Calculated properties

As₂CuEu₂Ni (P-6m2) was studied in DFT (PBEsol), where its density of states within about 0.2 eV of the Fermi level equals 2.290 states/eV per atom, its spin polarisation near the Fermi level equals 92.95 % and its largest spin moment on one atom equals 6.680 μB.